Calculated properties

ZrTaHf₂ (Fm-3m, No. 225); PET-OMAD-S (machine-learned potential) (remark: without LO-TO splitting); highest zone-center phonon: 148 cm⁻¹
RuB (Immm, No. 71); RPA@r2SCAN; formation energy: -0.28 eV per atom
Mo₅NbRh₂ (P-4m2, No. 115), lattice fixed to that of Ta₅NbRh₂; PBEsol+DMFT; largest lasting moment of a d shell in the paramagnet: 0.195 μB; largest instantaneous moment of a d shell: 1.817 μB; mass enhancement of the quasiparticles: 1.190
In4GaN5 (R-3m); HSE; formation energy: 0.25 eV per atom
Al5PSb4 (R3m), at 4.5 GPa; GGA-PBEsol; lowest optical phonon at the zone centre (negative if imaginary): 33.01 cm⁻¹; mean lattice thermal conductivity at 300 K: 14.58 W/(m K); lattice thermal conductivity across the c axis at 300 K: 16.69 W/(m K); mean lattice thermal conductivity at 300 K with a single isotope of each element: 14.73 W/(m K)
CuAsN2 (I-42d); PET-OMAD-S (machine-learned potential); formation energy: 0.40 eV per atom
ordered Mg₀.₇₅Zn₀.₂₅O (P4/nmm, No. 129), (001) in-plane biaxial strain of -2.25%; rigid-ion Morse (force field); volume: 9.2 Å³ per atom
Mg₂C₃ (C2/m, No. 12), (100) in-plane biaxial strain of +3%; HSE; volume: 11.1 Å³ per atom
LuRu₂ (Fd-3m, No. 227); SevenNet-l3i5 (machine-learned potential) (remark: without LO-TO splitting); highest zone-center phonon: 298 cm⁻¹
ordered Sn₀.₅Si₀.₅S₀.₅Se₁.₅ (P3m1, No. 156); r2SCAN+D3(BJ); lowest optical phonon at the zone centre (negative if imaginary): 24.95 cm⁻¹
ordered ZnS₀.₅Se₀.₅ (P-4m2, No. 115); PET-MAD-S 1.6 (machine-learned potential) (remark: without LO-TO splitting); highest zone-center phonon: 314 cm⁻¹
NbRh2Al3 (P4/mmm), +1% biaxial strain in the (001) plane; HSE; lowest optical phonon at the zone centre (negative if imaginary): 114.2 cm⁻¹